Simulation summary

With rev-vdW-DF2, we obtain for the band of the scissor of CH2 bonded to C and N (mixed with the antisymmetric deformation of CH3 bonded to C; 2 modes per cell) at the reacting site after the step O-H* + SiMe3(NEt2) → O-SiMe2(NEt2)* + CH4 on SiO2(101) (α-cristobalite, 4.9 single silanols/nm²) (cell area 1.6 nm²) (remark: such values missed their lab check in r2SCAN+rVV10; the product may have lower forms) a harmonic band position averaged over modes with intensities as weights of 1457 cm-1.

Calculations on a C atom (in C8H26N4Zr; bonded to 3 H and N; one of 8 alike) of reacted Zr(NMe2)4 (turned into C8H26N4Zr (with H2 from the slab, on O)) on hydroxylated monoclinic (-111) HfO2 with surface densities of 2.3 × 10¹⁴ cm⁻² terminal OH, 2.3 × 10¹⁴ cm⁻² bridging OH and 2.3 × 10¹⁴ cm⁻² H2O (at a coverage of 0.76/nm²) with r²SCAN ΔSCF on r²SCAN+rVV10 geometries (remark: not checked against measurements; other products may be lower) yield a C 1s CLS relative to gas-phase Zr(NMe2)4 reference (C bonded to 3 H and N, mean over 8 atoms) of 0.21 eV, an initial-state part of the C 1s shift (relative to C bonded to 3 H and N in gaseous Zr(NMe2)4, a mean over 8 such atoms) of 1.16 eV and a screening part of the C 1s XPS binding-energy shift relative to C bonded to 3 H and one N in gas-phase TDMAZ, averaged over 8 such atoms of -0.95 eV.

With DFT-HSE06, we obtain for diffusion of interstitial Mg in zinc blende ZnS (path: the lowest for long-range travel, charge +2) (remark: a rival form or path lies close; not checked against measurements) a lowest eigenvalue of the saddle-point elastic dipole tensor relative to the orientation-averaged ground state (positive for lattice expansion) of -2.2 eV, a second-largest eigenvalue of the migration dipole tensor P_sad − ⟨Pgs⟩, ground state averaged over its orientations, positive sign for dilation of 2.9 eV and a max. principal value of the migration dipole tensor, transition state minus orientational average of the ground state (> 0 for expansion) of 2.9 eV.

With RPBE, we obtain for Pd/Rh(111) (single adatom, B step, triangular microfacet) an adsorption energy difference between the foot of the step and the terrace (step minus terrace, negative if the step is favored) of -0.584 eV.

With TASK on r²SCAN+rVV10 geometries, we obtain for the Pt(111)/wz-Al0.67Sc0.33N(0001)/Pt(111) heterostructure under short-circuit conditions (8 cation planes thick, ordered alloy with zigzag chains of the rarer cation, fcc Pt strained to fit the film, abrupt single-domain model, with Sc in place of all the outermost cations at its top interface, polarized toward the top interface) (remark: not checked against measurements) an internal electric field along the film normal (positive along the polarization) of 6.7 MV/cm.

Calculations on interstitial H near the interface of GeO2 on Ge(111) (6.2 Å into the Ge from interface 1, bonded to 2 Ge at charge +1, bonded to 1 Ge at charge -1) with TASK (remark: one site in one model; a metastable level in HSE06; the same calculation in HSE06 missed its lab check) yield an energy of the +1/0 charge transition level above the valence-band maximum of germanium of 0.41 eV and an energy of the 0/-1 charge transition level above the valence-band maximum of germanium of 0.10 eV.

With rev-vdW-DF2//r²SCAN+rVV10, we obtain for the reaction HI(g) → I(surface) + 1/2 H2(g) on initially unpassivated InP(110) with iodine adsorbed to an areal density of 4.1 atoms/nm² (1.47 nm² surface cell) (remark: r2SCAN+rVV10 missed its lab check on metals; a rebuilt layer, which a real surface needn't reach) an avg. reaction energy, zero to current coverage of -1.33 eV.

With DFT-HSE06, we obtain for Ru at an interstitial site (Ru_i) in MgAl2O4 spinel (remark: a lower state may be missing; a charge may not be stable; the carriers may be the host's own; this method missed its lab check) a maximum stable charge state of 5 e.

Calculations on the reaction La* + 3 F* + 3 NH3(g) → La vacancy + La(NH2)3(g) + 3 HF(g) at a top La atom (originally bonded to 9 F) on LaF3(0001) slab (1.33 nm² surface cell) with r²SCAN+rVV10 (remark: this method missed its lab check on which materials etch) yield an energy of the overall reaction per atom removed of 11.08 eV.

With r²SCAN+rVV10, we obtain for interstitial H near the interface of amorphous SiO2 on monolayer MoS2 (5.1 Å into the amorphous SiO2 from interface 2, bonded to 1 O at charge +1, bonded to 1 Si at charge -1) (remark: one site in one model; shallow levels aren't counted; its depth differs with its charge) a stable charge q (EF at the ML MoS2 VBM) of 1 e and a charge state with the lowest formation energy for EF at the CBM of ML MoS2 of -1 e.

With r²SCAN+rVV10//rev-vdW-DF2, we obtain for the reaction Ru(tmm)(CO)3* → Ru(CO)3* + tmm* on Al/Ru-terminated RuAl(110) (tmm: trimethylenemethane) (remark: the same calculation in rev-vdW-DF2 missed its lab check; DFT didn't follow the whole path; the slab's lower magnetic state isn't used) an ETS − E(gas-phase reactant) of -3.39 eV.

With harmonic transition-state theory on optB88-vdW//rev-vdW-DF2, we obtain for the reaction (CH3)2NNH2* → CH3N(CH2)NH2* + H* on Mo(110) precovered with 4.5 N(CH3)2 per nm² (1.12 nm² cell) (remark: the same calculation in rev-vdW-DF2 missed its lab check on clean surfaces' barriers; the barrier may be too high, as the path starts above the reactants' lowest state; the layer rearranges into a higher form than its reference, and a lower one may exist; may be too fast, as any rise to the separated fragments isn't counted) a log10(reaction probability per collision from the gas) at 300 °C, site blocking by the layer ignored of -7.9.

Calculations on a surface Ga atom (bonded to 3 As, and to C of the adsorbate; 0.3 Å below the adsorbate-free surface's top heavy atom) beside intact adsorbed Pt(MeCp)Me3 on bare, unpassivated (110) GaAs (at a coverage of 0.74/nm²) with r²SCAN ΔSCF on r²SCAN+rVV10 geometries (remark: its lab check passed, but had no case like this; partly dissociated, with a bond stretched by over 18%) yield a Ga 2p3/2 binding energy shift relative to the substrate peak of -0.28 eV, an initial-state component of the Ga 2p3/2 binding energy shift with respect to the substrate line of -0.46 eV and a Ga 2p3/2 core-level shift from the substrate line (final-state part only) of 0.18 eV.

Calculations on an ordered monolayer of the phosphonic acid C12H27O3P (R-PO(OH)2 → RPO3H* + ½ H2, R = dodecyl) on bare Cu(110) (3.72 molecules per nm², 1 per cell) with rev-vdW-DF2 (remark: this kind of calculation missed its lab check) yield a z_max(molecules) − z_max(uncoated surface), excluding H atoms of 12.8 Å.

Calculations on the nearest metal to an H on metal at an O vacancy holding one H (charge -1; with two electrons trapped on metals) in amorphous multicomponent oxide with In, Ga and Zn cations in a mole ratio of 1:2:1 with LAK ΔSCF on r²SCAN geometries (remark: not checked against measurements; a learned potential made the glass; without the cell's charged background, about 0.2 eV higher per unit of positive charge; some sites may ionize in a larger cell; most sites are probably less stable than at charge +1) yield a ΔEB(In 3d) relative to the In average in the defect-free film (mean of 4 sites where the atom is In) of -0.02 eV, an In 3d CLS (min. of 4 In sites, site BE minus average In BE in the defect-free film) of -0.13 eV and an In 3d core-level binding energy shift relative to the In average in the defect-free film (maximum over 4 sites where the atom is In) of 0.11 eV.

Calculations on Si nitride Si-N bond cleavage by HF2⁻ (SiF3-NHSi(NH2)3 cluster, aqueous phase) (3 additional explicit water molecules, 1 M etchant, associative pathway, not the lowest path found) with PBE0-D3(BJ)/SMD//B3LYP-D4 (remark: this method missed its lab check; ωB97M-V's Si-N barriers are far below those from measured etch rates) yield a largest free energy barrier at 25 °C measured from the reactants or any preceding minimum of 52.1 kJ/mol.

With G0W0@ωB97X-D3(BJ)//ωB97X-D3(BJ), we obtain for gaseous Ti(OiPr)2 (name: diisopropoxotitanium) (remark: not checked against measurements) a negative of the energy of occupied level 1 relative to vacuum, counted from the highest, degenerate levels grouped of 6.5 eV, a negative of the energy of occupied level 2 relative to vacuum, counted from the highest, degenerate levels grouped of 7.7 eV, a negative of the energy of occupied level 3 relative to vacuum, counted from the highest, degenerate levels grouped of 9.9 eV, a negative of the energy of occupied level 4 relative to vacuum, counted from the highest, degenerate levels grouped of 10.4 eV, a negative of the energy of occupied level 5 relative to vacuum, counted from the highest, degenerate levels grouped of 12.7 eV and a negative of the energy of occupied level 6 relative to vacuum, counted from the highest, degenerate levels grouped of 12.8 eV.

Calculations on the reaction CH3CH2OH* → CH3CH2O* + H* on Ir(111) precovered with 2.5 Me-amd per nm² (1.61 nm² cell, Me-amd: N,N'-dimethylacetamidinate) with rev-vdW-DF2 yield a d(O–H) at the transition state for the bond being cleaved of 1.39 Å, a magnitude of the imaginary frequency at the transition state in the rigid-slab approximation of 964 cm-1, a transition-state net Bader charge of the adsorbate of -0.24 e and an E_ZPE(TS) − E_ZPE(IS) of -0.19 eV.

Calculations on a substitutional Na impurity at the Ni site (NaNi) in Ni3 Si1 (Pm-3m) (element-rich limits at μi = μi(pure element) or where a vacancy formation energy reaches zero, other compounds neglected) with RPBE on r²SCAN geometries (remark: not checked against measurements) yield a defect formation energy of dissolved Na, Ni-rich chemical potentials, bulk Na reference of 2.96 eV and a defect formation energy of dissolved Na, Si-rich chemical potentials, bulk Na reference of 2.39 eV.

With harmonic transition-state theory on rev-vdW-DF2, we obtain for the dissociation of Ru(CO)5* into Ru(CO)4* and CO* on the Ru(0001) surface precovered with CO at 7.5 nm⁻² (surface cell area 1.59 nm²) (remark: this method missed its lab check on clean surfaces' barriers; a ligand is bound by another atom than usual; an adsorbed state may be short-lived; the saddle has no imaginary mode on a rigid slab; may be too fast, as any rise to the separated fragments isn't counted) a log10 of the forward rate coefficient in s⁻¹ at 200 °C of 10.1, a log10 of the forward rate coefficient in s⁻¹ at 300 °C of 10.8 and a log10 of the forward rate coefficient in s⁻¹ at 400 °C of 11.2.

Calculations on the P-4m2 phase of GaAlAs2 with carbon substituted for 3.12% of its aluminum atoms (3.4×10²⁰ dopants per cm³) (ordered alloy, periodically repeated neutral dopants, lattice constants fixed at the undoped r2SCAN values, no SOC) with TASK on r²SCAN geometries (remark: not checked against measurements; one dopant per cell can't show mixed charge states) yield a free carriers per dopant in the host bands of 0.00.

With DFT-r2SCAN, we obtain for a Zn atom (neighbours O at 1.90 and 1.96 Å; H at 1.55 Å; nearest metal Zn at 2.98 Å; 1.55 Å from the defect) at an O vacancy holding two H (charge 0; as two H on metals; the missing O was bonded to 3 In and 1 Ga; nearest metals Ga at 1.9 Å, In at 2.3 Å, In at 2.4 Å, In at 2.8 Å and Zn at 3.3 Å) in low-density amorphous InGaZnO4 (5.53 g/cm³) (remark: not checked against measurements; a learned potential made the glass; includes a lasting rearrangement of the glass; with the core hole its sign may differ) an initial-state ΔBE(Zn 1s) vs. the Zn mean in the defect-free film of 0.90 eV and a Zn 1s binding energy shift without final-state effects, relative to the same atom in the absence of the defect of 0.25 eV.

Calculations on a surface Al atom (bonded to 3 N, and to N of the adsorbate; level with the adsorbate-free surface's top heavy atom) beside intact adsorbed Hf(NMe2)4 on bare, unpassivated (10-10) AlN (at a coverage of 0.59/nm²) with r²SCAN ΔSCF on r²SCAN+rVV10 geometries (remark: its lab check passed, but had no case like this; partly dissociated, with a bond stretched by over 18%) yield an Al 2p3/2 binding energy shift relative to the substrate peak of 0.57 eV, an initial-state component of the Al 2p3/2 binding energy shift with respect to the substrate line of 0.53 eV and an Al 2p3/2 core-level shift from the substrate line (final-state part only) of 0.04 eV.

Calculations on Li on Zn's site next to Li on Zn's site in wurtzite ZnO (P63mc) (charge -1, spin 1/2, about C1 symmetry, nucleus: O with 4 Zn at 1.95 to 1.99 Å, 3.06 Å from the atom with the most spin) with DFT-HSE06 yield a site-projected net spin of p character (PAW sphere) of 0.020 electrons.